Computed values

CuCdSeI (Pna21) by DD-r2SCANH with spin-orbit coupling => DD-r²SCANH direct–fundamental gap difference Eg,dir − Eg 0.00 eV